Simulation summary

r2SCAN meta-GGA predicts that Y₄InN₂S [P6̄m2] has a nearest neighbours (Y–N) of 2.43 Å, a nearest neighbours (Y–S) of 2.79 Å and a nearest neighbours (Y–In) of 3.28 Å. r2SCAN meta-GGA predicts that Hf₂NiN [Cmcm] has a colour CIELAB (L*) of 77, a colour CIELAB (a*) of 4, a colour CIELAB (b*) of -1 and a colour CIELAB (C*) of 4. r2SCAN+rVV10 gives Yb₂ZnSe₄ [Fd3̄m] a formation energy of -1.53 eV per atom. HSE06 hybrid DFT predicts that CsLaTeS [R3m] has a calculated least direct gap of 2.78 eV, a calculated band gap with spin-orbit coupling of 2.02 eV and a calculated least direct gap with spin-orbit coupling of 2.65 eV. r2SCAN meta-GGA predicts that ZnZr₆N₃ [P2₁/m] (remark: metallic, and in good metals electrons carry most of the heat) has a bulk over shear modulus of 1.79, a longitudinal sound speed of 6.18 km/s, a transverse sound speed of 3.50 km/s, a mean sound speed of 3.89 km/s, a Debye temperature of 460 K and a minimum lattice thermal conductivity of 1.2 W/(m K). r2SCAN+rVV10 gives Rb₃IrO₂ [Pnnm] a sizes of spin moments (with spin-orbit coupling, Ir) of 0.82 μB and a sizes of spin moments (with spin-orbit coupling, O) of 0.27 μB. r2SCAN meta-GGA gives LaPdZn2Al [Imm2] an elastic constant (C44) of 40.9 GPa, an elastic constant (C55) of 35.1 GPa and an elastic constant (C66) of 7.9 GPa. r2SCAN meta-GGA gives SrGa₃Sn [Imm2] a unscreened plasma energy of free electrons of 5.52 eV, a least unscreened plasma energy over polarisations of 2.37 eV, a lowest plasmon of 12.48 eV, a sunlight absorbed by an opaque piece of 37 %, a daylight through a 10 nm film of 16 % and a width of hyperbolic range of 0.80 eV. HSE06 hybrid DFT gives Li(H₂SeO₃)(HSeO₃) [Pc] a calculated least direct gap of 5.95 eV and a calculated band gap with spin-orbit coupling of 5.85 eV. In experiments on it, the optical gap is 4.9 eV (single crystal, 298 K, approximate value, optical absorption edge). r2SCAN meta-GGA predicts that Fe₁₁Si₅ [Pm3̄m] has a mean Bader basin volume (Fe) of 10.4 Å³ and a mean Bader basin volume (Si) of 11.0 Å³. r2SCAN meta-GGA predicts that Sc₃S₄ [C2/m] has an interband ε2 (3 eV) of 4.1 and an interband ε2 (5 eV) of 6.7. r2SCAN meta-GGA gives Y₂Zr₂O₅Se₂ [I4/mmm] a field gradient Vzz (Se) of -0.25 ×10²¹ V/m² and a field gradient's asymmetry (Se) of 0.00.